Within PET-OMat-S (machine-learned potential), a neutral La vacancy (site 2 of 2) in La2AgIn3 in P3m1 (36-atom cell, from the pure elements) is found to have a defect formation energy of 2.4 eV.